[RPBE ΔSCF on r²SCAN+rVV10 geometries] bare Pt(111), surface Pt atom (bonded to 9 Pt, and to O of the adsorbate; 0.1 Å above the adsorbate-free surface's top heavy atom) beside intact adsorbed acetic acid, coverage 0.94 per nm²: Pt 4f7/2 BE (vs. E_F, one-point calibration to experiment) = 71.06 eV, Pt 4f7/2 chemical shift referenced to the substrate's own Pt 4f7/2 line = 0.00 eV